Calculated properties

| Crystal | Symmetry | System | Theory | Remark | Result |
|---|---|---|---|---|---|
| Pt2AgGa2 | P4/mbm | (100) surface, 7.4 Å film | GGA-PBEsol | - | DOS within ~0.2 eV of EF 0.329 states/eV per atom |
| Sb4Se3Te3 | Immm | (001) surface, 10.8 Å film | r²SCAN | doubtful | DOS within ~0.2 eV of EF 0.394 states/eV per atom |
| In2Pd4Ti3 | P-3m1, no. 164 | (10-10) surface, 7.7-Å-thick slab | MS-B86bl | - | DOS within ~0.2 eV of EF 0.793 states/eV per atom; near-EF spin polarization 2.88 %; maximum atom-resolved spin moment 0.821 Bohr magnetons |
| Al3Ag5 | R3m, no. 160 | - | r²SCAN | - | DOS within ~0.2 eV of EF 0.264 states/eV per atom |
| Nb2Ti2CN3 | P4mm, no. 99 | (110) surface, 4.3-Å-thick slab | HSE | - | DOS within ~0.2 eV of EF 0.472 states/eV per atom |
| CuGd2O4 | I4/mmm, no. 139 | - | r2SCAN+SOC | - | DOS within ~0.2 eV of EF 0.099 states/eV per atom; maximum atom-resolved spin moment 6.726 Bohr magnetons; maximum absolute site-resolved orbital moment m_orb 0.011 Bohr magnetons |
| GaIr3Sc2 | P-3m1, no. 164 | (10-10) surface, 7.6-Å-thick slab | GGA-PBEsol | - | DOS within ~0.2 eV of EF 0.580 states/eV per atom |
| MgRh4Se8 | F-43m | (001) surface, 10.4 Å film | DFT-LDA | - | DOS within ~0.2 eV of EF 0.606 states/eV per atom |
| Y2Co2Ga | Cmmm | (100) surface, 3.7 Å film | r²SCAN | - | DOS within ~0.2 eV of EF 0.839 states/eV per atom; near-EF spin polarization -2.96 %; maximum atom-resolved spin moment 1.566 Bohr magnetons |
| Co4LaB4 | P4_2/n, no. 86 | (001) surface, 7.5-Å-thick slab | HISS | - | DOS within ~0.2 eV of EF 0.230 states/eV per atom |
| PdBaGe2 | R-3m, no. 166 | (10-10) surface, 12.4-Å-thick slab | HSE | - | DOS within ~0.2 eV of EF 0.208 states/eV per atom |
| PuBr3 | Cmcm, no. 63 | freestanding sheet, number of layers: 1 | rVV10 | doubtful | DOS within ~0.2 eV of EF 1.359 states/eV per atom; near-EF spin polarization 100 % |
| IrTe5 | C2/m, no. 12 | (010) surface, 10.2-Å-thick slab | MS1 | - | DOS within ~0.2 eV of EF 0.546 states/eV per atom |
| Ga3Co2Ti3 | P-62m, no. 189 | - | r2SCAN+rVV10 | - | DOS within ~0.2 eV of EF 0.447 states/eV per atom |
| Al5AuIrLa | Imm2, no. 44 | (100) surface, 10.3-Å-thick slab | GGA-PBEsol | - | DOS within ~0.2 eV of EF 0.472 states/eV per atom |
| Pd2ZrMg | Fm-3m, no. 225 | (110) surface, 9.2-Å-thick slab | r²SCAN | doubtful | DOS within ~0.2 eV of EF 0.647 states/eV per atom |
| Ni5ZrSc4 | P4/mmm, no. 123 | - | optPBE-vdW | - | DOS within ~0.2 eV of EF 0.824 states/eV per atom |
| TmPtP | P-6m2 | - | GGA-PBEsol | - | DOS within ~0.2 eV of EF 3.432 states/eV per atom; average Fermi velocity 0.823 10⁵ m/s; near-EF spin polarization -87.50 %; maximum atom-resolved spin moment 1.404 Bohr magnetons |
| Ru2WV3 | - | film, in (010) orientation,, slab thickness ca. 13 Å, Miller indices {110} in the underlying cubic lattice, Mn substitution at the outermost Ru positions | r²SCAN | - | DOS within ~0.2 eV of EF 0.716 states/eV per atom |
| Ru2WSi | P4/mmm, no. 123 | (110) surface, 8.1-Å-thick slab | HSEsol+SOC | - | DOS within ~0.2 eV of EF 0.435 states/eV per atom |
| AlMo | Fd-3m, no. 227 | (110) surface, 6.5-Å-thick slab | HSE | - | DOS within ~0.2 eV of EF 0.452 states/eV per atom |
| Y2MgSe3 | I4/mmm, no. 139 | - | GGA-PBEsol | - | DOS within ~0.2 eV of EF 0.306 states/eV per atom; shear modulus (VRH average) 44.86 GPa; polycrystalline Young's modulus (Hill) 112.9 GPa; elastic stiffness c11 141.6 GPa; elastic stiffness c12 73.76 GPa; elastic stiffness c13 30.15 GPa |
| Ga2InAu4 | R-3m, no. 166 | (10-11) surface, 3.6-Å-thick slab | r²SCAN | - | DOS within ~0.2 eV of EF 0.310 states/eV per atom |
| CrWV3 | C2/m, no. 12 | - | SG4 | - | DOS within ~0.2 eV of EF 1.048 states/eV per atom |